Calculated properties

compound, space group, case, method, result
orthorhombic CSTi3, Cmcm, -, r²SCAN, DOS near EF (about ±0.4 eV) 0.439 states/eV per atom
cubic Fe3Ge, Fm-3m, "Re_Fe defect (next to 4 Fe and 4 Ge), on 1 of 24 sublattice sites", r²SCAN, DOS near EF (about ±0.4 eV) 0.766 states/eV per atom; spin polarisation of the electronic states near the Fermi level -43.32 %; net μ_spin per cell 54.64 Bohr magnetons; largest local magnetic moment (spin contribution) 2.771 Bohr magnetons
rhombohedral O6SbSr3, R-3, "Hf_Sr defect (site 1 of 2), on 1 of 12 sublattice sites", MS-PBEl, DOS near EF (about ±0.4 eV) 0.588 states/eV per atom
tetragonal AgAs4Cu3Sr2, P-4m2, "Va_Cu⁰ defect (4-fold site), periodic cell with 30 atoms", r²SCAN, DOS near EF (about ±0.4 eV) 0.368 states/eV per atom